DFT results

## monoclinic ZrO2 (space group P21/c), Hf on Zr's site next to N on O's site, charge +2, spin 1/2, on the O site with 3 Zr at a mean 2.09 Å, about C1 symmetry
r2SCAN on HSE06 geometries results
net spin on all the Hf atoms: -0.01 electrons
net spin on all the N atoms: 0.76 electrons
net spin on all the O atoms: 0.23 electrons
net spin on all the Zr atoms: 0.01 electrons

## HfZrO4 (space group Pc), Ta on Hf's site, polar orthorhombic phase, Hf and Zr in alternate (001) planes, charge -2, spin 1/2, about C1 symmetry
DD-PBE0 on HSE06 geometries results
remark: this charge is never the stable one
net spin on all the Hf atoms: 0.09 electrons
net spin on all the O atoms: 0.26 electrons
net spin on all the Ta atoms: 0.60 electrons
net spin on all the Zr atoms: 0.04 electrons

## monoclinic HfO2 (space group P21/c), Os on Hf's site, charge -3, spin 1/2, about C1 symmetry
DFT-HSE06 results
remark: this charge is never the stable one
net spin on all the Hf atoms: -0.04 electrons
net spin on all the O atoms: 0.15 electrons
net spin on all the Os atoms: 0.89 electrons

## HfO4Si (space group I41/amd), Sn on the Hf site (Sn_Hf), charge -1, spin 1/2, about D2d symmetry
DD-PBE0 on HSE06 geometries results
remark: this charge is never the stable one
net spin on all the Hf atoms: 0.01 electrons
net spin on all the O atoms: 0.51 electrons
net spin on all the Si atoms: 0.03 electrons
net spin on all the Sn atoms: 0.45 electrons